First-principles data

Crystal  Space group  Case  Method  Remark  Result
monoclinic As2Nb3P2Ta  Cm  (001) biaxial strain, ε∥ = -3.6%, ε⊥ = 0  HSE03+SOC  -  calculated energy gap 0.00 eV
tetragonal Al3As2Sb  I-4m2  +0.75% (110) biaxial strain  DFT (LDA)  -  calculated energy gap 1.05 eV
monoclinic PbSi3  C2/m  -  DFT (LDA)  -  average DOS within approximately ±0.2 eV of the Fermi level 0.092 states/eV per atom
cubic F6NbZr  Fm-3m  -  DFT-PBEsol  -  isotropic shear modulus μ (Hill approximation) 28.10 GPa; VRH Young's modulus 77.21 GPa; stiffness matrix element C11 265.6 GPa; stiffness matrix element C12 20.32 GPa; stiffness matrix element C44 3.19 GPa; Voigt-Reuss-Hill Poisson ratio ν_VRH 0.374
Sr6As3ICl2  C2/m  -  MACE-MPA-0 (machine-learned potential)  -  polycrystalline transverse sound velocity 2.064 km/s; θD^el 211.3 K
tetragonal Nb5Ta3  P4/mmm  -  PET-MAD-S 1.6 (machine-learned potential)  -  lowest ω_opt(Γ) (< 0 if imaginary) 35.55 cm⁻¹
B2 LiTl  -  -  PET-OMAD-S (machine-learned potential)  -  incompressibility 32 GPa
InAl3AsSb3  Cm  +2% biaxial strain in the (001) plane  TASK  -  calculated direct band gap 1.394 eV
orthorhombic AgBiCu2  Pmmn  -  N12  doubtful: it relaxed to a cell whose proportions differ from the given one's by over 8%  ΔEf 0.09 eV per atom
Cu2Al2S3Te  C2  +2.25% biaxial strain in the (100) plane  DFT-PBEsol  -  lowest ω_opt(Γ) (< 0 if imaginary) 68.86 cm⁻¹
cubic FeNi7  Fm-3m  -  DFT-PBEsol  -  magnetic moment per atom 0.90 μB per atom
hexagonal MoNiRh  P63/mmc  -  PET-OMat-S (machine-learned potential)  without LO-TO splitting  top zone-centre optical mode 244 cm⁻¹
rhombohedral BeHgMg2Se4  R3m  constrained to the BeHgMg2S4 lattice  DFT-PBEsol  without LO-TO splitting  top zone-centre optical mode 569 cm⁻¹
orthorhombic GePb  Imm2  -  hybrid DFT (HSE06)  -  average DOS within approximately ±0.2 eV of the Fermi level 0.109 states/eV per atom
rhombohedral CdO4Zn3  R-3m  -  PET-OMat-S (machine-learned potential)  -  lowest ω_opt(Γ) (< 0 if imaginary) 72.71 cm⁻¹
RbHgBiBr3Cl3  P1  -  r2SCAN+D4  -  ε∞ (isotropic average) 3.232; long-wavelength index of refraction (isotropic average) 1.798
cubic AgGeSn  F-43m  -  DFT (LDA)  doubtful  average band velocity magnitude at EF 9.098 10⁵ m/s
tetragonal Ca2H2Se  I4/mmm  -  DFT-PBEsol  without LO-TO splitting  top zone-centre optical mode 1010 cm⁻¹
rhombohedral Lu2Ni3Ru  R-3m  -2.4% (10-10) biaxial strain  PET-OMat-S (machine-learned potential)  without LO-TO splitting  top zone-centre optical mode 299 cm⁻¹
beta-selenium dioxide  -  (001) biaxial strain, ε∥ = +1.6%, ε⊥ = 0  r2SCAN+D3(BJ)  without LO-TO splitting  top zone-centre optical mode 937 cm⁻¹
tetragonal CGa2Hf6  P4/mmm  -  HSE12s  -  volume 18.9 Å³ per atom
monoclinic ClLaO3S  P21/m  -  DFT-PBEsol  -  θD^el 248.5 K
tetragonal AsGaIn4P4  I-4m2  at 1 GPa  hybrid DFT (HSE06)  -  a 4.113 Å; c 29.26 Å; calculated density 4.883 g cm⁻³; mean NN distance 2.506 Å; distance from indium to the closest atom in its first coordination shell 2.537 Å; largest In–ligand distance in the first coordination shell 2.596 Å
tetragonal CaPt2ScZn  I-4m2  -  DFT (r2SCAN)  -  phonon resistivity ρph perpendicular to c at room temperature 23.48 μΩ cm; c-axis ρe-ph at room temperature 14.53 μΩ cm; λe-ph 0.258; mean free path of electrons at room temperature 9.461 nm
tetragonal AgCuGa2Se4  I-42m  -  PET-MAD-S 1.6+D3(BJ) (machine-learned potential)  -  ΔEf -0.52 eV per atom
tetragonal GaRh2Ta  P4/mmm  -  PET-MAD-S 1.6 (machine-learned potential)  -  incompressibility 206 GPa
MgB2GeN4  I-42m  -  DFT-PBEsol  -  isotropic shear modulus μ (Hill approximation) 144.1 GPa; VRH Young's modulus 361.4 GPa; stiffness matrix element C11 354.0 GPa; stiffness matrix element C12 185.1 GPa; stiffness matrix element C13 168.9 GPa
RbSnH  P21/m  -  DFT-PBEsol  -  polycrystalline transverse sound velocity 1.441 km/s; θD^el 155.1 K
orthorhombic BeSeTe4Zn4  Imm2  -0.75% (001) biaxial strain  DFT (r2SCAN)  -  volume 25.9 Å³ per atom
BiSbAlS4Br  Cm  -  B1WC  -  calculated energy gap 2.32 eV
hexagonal C2SiTi  P63mc  -  DFT (r2SCAN)  -  hole conductivity effective mass (directional harmonic mean) 0.714 m0; isotropic shear modulus μ (Hill approximation) 86.02 GPa; VRH Young's modulus 224.1 GPa; stiffness matrix element C11 354.3 GPa; stiffness matrix element C12 116.6 GPa
trigonal GaIn2SeTe2  P-3m1  -1.5% (11-20) biaxial strain  DFT (r2SCAN)  doubtful  average DOS within approximately ±0.2 eV of the Fermi level 0.390 states/eV per atom